formula & space group & case & functional & formation energy [eV] \\
\hline
NbW2 & I4/mmm & neutral W vacancy, 27-atom cell, W-rich & PBE & 3.82 \\